According to PBE+D3(BJ), HfW3Se6Te2 (No. 25) has a formation energy of -0.52 eV/atom. At the PBE+rVV10L level, MnV3 (No. 65) (+2.4% uniaxial deformation along [001], cell otherwise fixed) shows a density of states within about 0.2 eV of the Fermi level of 1.022 states/eV per atom, an energy relative to the unstrained cell of 6.820 meV/atom and a uniaxial stress, positive in tension of 7.184 GPa. According to GGA-PBEsol, CoPdNi2Si8 (Cm) (+0.8% biaxial strain in the (001) plane) has a density of states within about 0.4 eV of the Fermi level of 0.224 states/eV per atom, an energy relative to the unstrained cell of 0.916 meV/atom and a mean in-plane stress, positive in tension of 1.548 GPa. According to GGA-PBEsol, Cu8O3S (P-42m) (+1% uniaxial strain along [110]) has a lattice constant a of 4.331 Å, a lattice constant c of 8.965 Å, a density of 5.811 g/cm³, a mean distance to the nearest neighbour of 1.856 Å, a shortest distance from Cu to its first shell of neighbours of 1.828 Å and a longest distance from Cu to its first shell of neighbours of 1.843 Å. According to PBE+D3(BJ), GaInAsSb (No. 160) (uniaxial [0001] strain of +2%) has a density of states within about 0.2 eV of the Fermi level of 0.122 states/eV per atom. At the GLLB-SC level, AlAuCl4 (No. 12) shows a calculated band gap of 2.94 eV. At the GFN1-xTB (tight binding) level, Ga2PAs (No. 156) (uniaxial [0001] strain of +1.6%) shows an energy relative to the unstrained cell of 2.189 meV/atom and a uniaxial stress, positive in tension of 1.866 GPa. At the r²SCAN level, Ta2NbN3 (P3) (remark: doubtful: the average over energy may be far from the value at the Fermi level itself, and can even change the other way) shows a density of states within about 0.4 eV of the Fermi level of 0.109 states/eV per atom.